DFT results

r2SCAN+U gives Mg₂V₄O₉ (C2/c, #15) a mean atomic volume of 10.1 Å3/atom.

r2SCAN+U gives Li₄Ni₃O₃F₄ (I4/mmm, #139) a mean atomic volume of 8.7 Å3/atom.